Calculated properties

Task: estimate the r2SCAN meta-GGA result for Gd3ReO8 (P21/c).
Answer: hole mass along the a-axis 7.0 m_0, hole eff. mass (b direction) 11 m_0 and mh* (⊥ ab plane) 32 m_0

Task: estimate the r2SCAN meta-GGA result for BaEr₂S₄ (Pnma, No. 62).
Answer: hole mass along the a-axis 0.49 m_0, hole effective mass along [001] 1.8 m_0 and hole eff. mass (b direction) 2.4 m_0

Q: What does r2SCAN+rVV10 give for Tl₂AgICl₆ (C2/m, No. 12)?
A: The hole eff. mass (b direction) is 0.20 m_0, the hole effective mass mh* at 12° from the (100) normal is 0.62 m_0 and the mh at 12° to [001] is 1.5 m_0.

Q: What does r2SCAN meta-GGA give for Rb3K2TlF6 (C2/m)?
A: The hole eff. mass (b direction) is 1.7 m_0 and the hole effective mass along [001] is 12 m_0.

Q: What does r2SCAN+rVV10 give for AlSb2Se2Cl4 (P-1)?
A: The effective mass of holes in the [01−1] direction is 0.30 m_0.

Q: What does r2SCAN+rVV10 give for Cs₂TeI₄Cl₂ (I4/mmm, No. 139)?
A: The basal-plane hole effective mass is 0.69 m_0.

Task: estimate the r2SCAN+rVV10 result for C6H5O3N (P21).
Answer: hole mass along the a-axis 2.1 m_0 and hole eff. mass (b direction) 5.8 m_0

Q: What does r2SCAN+rVV10 give for K₂AgCaBr₅ (Cmc2₁, No. 36)?
A: The hole mass along the a-axis is 1.4 m_0 and the hole effective mass along [001] is 1.5 m_0.